{"compound": "Mg2ZnN2", "space_group": "C2/m", "system": "(100) face, 13.9-Å-thick slab", "method": "MACE-MPA-0 (machine-learned potential)", "surface formation energy [J/m^2]": 1.47}